DFT results

| crystal | theory | remark | thermochemical threshold energy at 0 K [eV] |
|---|---|---|---|
| gas-phase dissociative ionization e⁻ + Ti(OMe)4(SMe2) → Ti(OMe)3(SMe2)⁺ + OCH3 + 2 e⁻ | ωB97M-V//ωB97X-D3(BJ) | not checked against measurements | 8.87 |
| gas-phase dissociative ionization e⁻ + Zr(NMe2)3(OSiH3) → Zr(NMe2)3⁺ + SiH3O + 2 e⁻ | B2GP-PLYP-D3(BJ)//ωB97X-D3(BJ) | not checked against measurements | 11.08 |